Calculated properties

cubic perovskite RbCdF3 was studied in DFT-r2SCAN, where its high-frequency dielectric constant ε_∞ equals 2.30, its phonon contribution to the static permittivity equals 9.60, its optical refractive index equals 1.52, its n_max − n_min equals 0.000, its electronic zero-frequency reflectivity R(0) equals 0.042 and its electronic part of the polarisability (α_el) equals 6.22 Å³ per formula unit.

Ca4Bi6O13 (space group Amm2, no. 38) was studied in DFT-r2SCAN, where its RMS atomic displacement (Ca, a axis, 298 K) equals 0.098 Å, its root-mean-square displacement of calcium atoms along b at 298 K equals 0.089 Å, its root mean square atomic displacement (Ca, ∥ c, 298 K) equals 0.082 Å, its RMS atomic displacement (Bi, a axis, 298 K) equals 0.084 Å, its root-mean-square displacement of bismuth atoms along b at 298 K equals 0.089 Å and its root mean square atomic displacement (Bi, ∥ c, 298 K) equals 0.087 Å.